Calculated properties

formula; symmetry; case; method; remark; result; experiment
RbMgBi; P4/nmm; (100) surface, 9.9 Å film; revTPSS; doubtful: it includes the strain energy of another functional's geometry; surface energy 0.4 J m⁻²; -
(311)-oriented cubic Pt surface; Fm-3m, no. 225; 5.9 Å film; BEEF-vdW; -; surface energy 1.8 J m⁻²; Pt (Fm-3m): mean surface energy 2.28 J/m² (polycrystal)
hexagonal Sc5Ge3; P63/mcm, no. 193; Hf_Sc (8-fold site), 1 in 20; HSE06; doubtful: it includes the strain energy of another functional's geometry; energy of substitution 0.5 eV; -
hexagonal Ta2MoN3; P-6m2, no. 187; P_N (next to 6 Ta), 1 in 12; r2SCAN+rVV10+SOC; -; energy of substitution 3.3 eV; -
monoclinic Al8P2As3Sb3; Cm, no. 8; Sn_Sb (site 3 of 3), 1 in 6; PBEsol; -; theoretical energy of the lowest unoccupied state relative to the highest occupied state 0.000 eV; -
monoclinic Ca3Pt6PdB2; C2/m, no. 12; neutral Vac_Pt (12-fold site), 36-atom cell, from the pure elements; rVV10; doubtful: it includes the strain energy of another functional's geometry; formation energy E_f 1.9 eV; -
(110)-oriented orthorhombic V3GaC surface; Cmcm, no. 63; 5.7 Å film; HSE12; -; near-Fermi-level density of states (DOS, window half-width ≈ 0.2 eV) 0.489 states/eV per atom; -
hexagonal TiPo; P63/mmc, no. 194; -; r²SCAN; -; near-Fermi-level density of states (DOS, window half-width ≈ 0.4 eV) 0.949 states/eV per atom; -
monoclinic VMoO5; Cm, no. 8; -; MACE-MPA-0 (machine-learned potential); without LO-TO splitting; highest phonon wavenumber at q = 0 (without LO–TO splitting) 864 1/cm; -
L12 TaCo3; Pm-3m; Au substituting for Co, 1 in 24; PBEsol+DMFT; -; "max. long-lived d moment (PM state) 0.254 Bohr magnetons; maximum short-time (τ = 0) d-shell moment 1.448 Bohr magnetons"; -
enargite (Cu3AsS4); -; Fe_As, 1 in 4; HISS; -; "near-Fermi-level density of states (DOS, window half-width ≈ 0.4 eV) 0.115 states/eV per atom; spin polarisation near the Fermi level 72.20 %; total spin moment ms of the cell 3 Bohr magnetons; maximum atom-resolved spin moment 3.869 Bohr magnetons"; -
SrP2; P21/c; -; PBEsol; -; formation energy per atom -0.8 eV/atom; -
Pt2PdF9; P321; neutral Pt vacancy, 36-atom cell, from the pure elements; r²SCAN; doubtful: a missing or small moment may come from starting with too little spin, or none; formation energy E_f 1.5 eV; -
IrIn2; -; (110) slab, about 9 Å thick; r²SCAN; doubtful; near-Fermi-level density of states (DOS, window half-width ≈ 0.2 eV) 0.442 states/eV per atom; -
(11-20)-oriented rhombohedral CsLaSTe surface; R3m, no. 160; 6.7 Å film; HSE06; -; surface energy 0.5 J m⁻²; -
trigonal HfSnS4; P3m1, no. 156; Nb_Hf (site 1 of 2), 1 in 6; r2SCAN+D3(BJ); -; "a-axis lattice constant 3.629 Å; c-axis length 23.80 Å; mean dopant–neighbour distance over the 6 closest atoms 2.511 Å; change in average atomic volume -0.932 %"; -
orthorhombic KTlInF7; Amm2, no. 38; -; PBEsol; -; formation energy per atom -2.3 eV/atom; -
Ga4NP3; P3m1; -; r²SCAN; -; "a-axis lattice constant 3.696 Å; c-axis length 12.15 Å"; -
(110)-oriented tetragonal Ni8Cu surface; I4/mmm, no. 139; 5.2 Å film; r²SCAN; -; "near-Fermi-level density of states (DOS, window half-width ≈ 0.2 eV) 1.189 states/eV per atom; spin polarisation near the Fermi level -77.80 %; maximum atom-resolved spin moment 0.863 Bohr magnetons"; -
SrPb3V2O8; Amm2; -; PBEsol; -; magnetic moment per atom 0.1 μ_B/atom; -
monoclinic La2AlGaO6; P21/c, no. 14; -; PBEsol; -; "average ε∞ 4.890; mean long-wavelength refractive index 2.211"; -
monoclinic Ca3YNi8; Cm, no. 8; neutral Y_Ca (next to 3 Ca, 12 Ni and 1 Y), 36-atom cell, from the pure elements; LDA; doubtful: it includes the strain energy of another functional's geometry; formation energy E_f -0.9 eV; -
rhombohedral Y4Zn3In; R-3m, no. 166; -; PBEsol; -; near-Fermi-level density of states (DOS, window half-width ≈ 0.4 eV) 0.822 states/eV per atom; -
tetragonal MoFePtNi; I-4m2, no. 119; -; MACE-MPA-0 (machine-learned potential); -; "elastic constant C44 137.5 GPa; Poisson's ratio (Voigt–Reuss–Hill average) 0.309"; -